Calculated properties

Q: What does VASP (PBEsol with hybrid band edges) give for silicon–germanium containing 15% germanium and 10^18.4 boron atoms/cm³, annealed at 900 °C following growth at 900 °C in a hydrogen ambient of 10^−4 bar (remark: an upper limit)?
A: The compensating charge density (log10 of the value in cm⁻³) is 12.

Q: What does our DFT code (r2SCAN) give for Ga-doped GeSi (16% Si, [Ga] = 10^20.11 cm⁻³) grown at 800 °C (remark: an upper limit)?
A: The compensating charge density (log10 of the value in cm⁻³) is 12.

Q: What does VASP (PBEsol) give for Ga-doped SiGe (41% Ge, [Ga] = 10^20 cm⁻³) grown at 500 °C (remark: an upper limit)?
A: The compensating charge density (log10 of the value in cm⁻³) is 12.

Q: What does HSE (25% exact exchange in Si, 33% in Ge) defect energies with mass action give for Ga-doped SiGe (28% Ge, [Ga] = 10^19.45 cm⁻³) grown at 700 °C (remark: an upper limit)?
A: The compensating charge density (log10 of the value in cm⁻³) is 12.

Q: What does HSE (33% exact exchange) defect energies in mass action give for Be-doped (10^17.15 cm⁻³) GaAs alloyed with 40% GaP and grown at 600 °C with an anion share of 0.4 (remark: an upper limit)?
A: The compensating charge density (log10 of the value in cm⁻³) is 12.

Q: What does our DFT code (r2SCAN) give for Si:Ga (N_Ga = 10^18.4 cm⁻³, T_growth = 850 °C) (remark: an upper limit)?
A: The compensating charge density (log10 of the value in cm⁻³) is 12.

Task: estimate the DFT code (r2SCAN) result for Ge:Ga (N_Ga = 10^18.1 cm⁻³, T_growth = 575 °C) (remark: an upper limit).
Answer: compensating charge density (log10 of the value in cm⁻³) 12

Task: estimate the DFT code (r2SCAN) result for GaSb doped to 10^18.5 cm⁻³ with zinc and grown at 600 °C with the anion chemical potential a fraction 0.5 of the way from the anion-poor to the anion-rich limit (remark: an upper limit).
Answer: compensating charge density (log10 of the value in cm⁻³) 12